First-principles data

* trigonal Hg2SSe [P3m1], (11-20) facet, 8.5-Å-thick slab: LDA (remark: doubtful: it includes the strain energy of another functional's geometry) specific surface energy 0.3 J/m²